HSE06 predicts that cubic In2Ge2O7 has a theoretical energy gap of 3.17 eV. Experimentally, In2Ge2O7 (C2/m) has a band gap of 4.43 eV.